crystal, case, method, remark, result
SiO₂(101) surface in the α-cristobalite phase with a silanol number of 4.9 OH/nm² (single silanols), "etch step (*O)3SiH + HF(g) + H2O(g) → (*O)3SiF + H2(g) + H2O(g) (HF replacing H, with H2O as the proton's relay), 1.63 nm² cell", transition-state theory on HSE06-D3(BJ)//r2SCAN+rVV10, r2SCAN+rVV10 missed its lab check on barriers, log base 10 of the per-second reaction rate constant of the adsorbed species at 25 °C -12.1; log base 10 of the per-second reaction rate constant of the adsorbed species at 250 °C -2.0; log base 10 of the per-second reaction rate constant of the adsorbed species at 600 °C 3.2
"tetragonal P42/nmc HfO₂ with Al and Nb substituting 6.25% and 6.25% of the cations, respectively", "clamped to the polar phase's (001) plane at 0% biaxial strain, in its own lowest orientation, one quasi-random Hf28Al2Nb2O64 cell", r²SCAN, "not checked against measurements; the tetragonal cell is distorted, and is tetragonal only on average", shortest axis of the pseudocubic unit cell 4.991 Å; intermediate pseudo-cubic cell parameter 5.096 Å; longest pseudocubic lattice parameter 5.257 Å
reaction between surface-bound ZnF and H that leaves Zn and HF adsorbed on the (110) plane of molybdenum, -, RPBE//rev-vdW-DF2, "probably too high; only an estimate, as no saddle converged", activation energy E_a (reference: reactants adsorbed separately) 1.22 eV
"Si(110), with one F on each top Si atom", "etch step (*Si)(*SiF)SiF2 + HF(g) → (*Si)SiF3 + *SiHF (HF breaking the Si-Si chain bond; once the site has reacted with 1 F2), 1.25 nm² cell", r2SCAN+rVV10, this method missed its lab check on barriers, energy barrier from the adsorbed reactants to the transition state 1.51 eV; energy of the transition state with respect to the infinitely separated reactants 1.19 eV; ΔE‡_rev 2.33 eV; largest energy rise from any state to a later one on the reaction profile (overall barrier) 1.51 eV